Calculated properties

compound & space group & system & functional & result \\
\hline
FeCoRhSbAs4 & P1 & - & r²SCAN+rVV10 & magnetic moment per atom 0.00 Bohr magnetons per atom \\
Sc(H2PO4)3 & R3c & (11-20) surface & r²SCAN+rVV10 & specific surface energy 0.26 J m-2 \\
1T-SnSe2 & P-3m1 & - & r²SCAN+rVV10 & shear modulus 20 GPa; modulus of elasticity 49 GPa \\
CrSi2O5 & C2/m & transition: Néel & HSE06 fit to orders, Monte Carlo & Néel temperature TN from a fit to HSE06 energies of magnetic orderings 304 K \\
MnSn3 & P-1 & - & r2SCAN & shear modulus 17 GPa; modulus of elasticity 45 GPa \\
BaAg2Se2 & I4_1/amd & light: 405, lifetime: 1, gap: HSE06, bands: semilocal & HSE06, with r²SCAN's spin-orbit correction & calculated absorber band gap in the cell 2.74 eV \\
HgAuTe2 & P2_1/c & - & r²SCAN+rVV10 & E_rel (chalcopyrite) 63 meV per atom \\
NaCuSn2F10·2H2O & P1 & (100) surface & r2SCAN & specific surface energy 0.16 J m-2 \\
YRuO4 & P2_1/c & - & r2SCAN & largest local moment 1.37 μ_B; saturation magnetization 0.00 T; energy by which FM order is favored over the best competing order -152 meV per magnetic atom \\
CuReN2 & P6_3/mmc & (10-12) surface & r2SCAN & work function Φ 5.19 eV \\
LiGd4H3Cl8 & Pm & - & r2SCAN & heat of formation -1.98 eV atom⁻¹ \\
ScPt4Al & Pmn2_1 & - & r2SCAN & cell volume per atom 15.5 Å3/atom \\